Calculated properties

- B₂S₂O₉ in C2, monoclinic, ε_biax = +1% in the (001) plane: r²SCAN+rVV10 average electron effective mass 0.61 m_e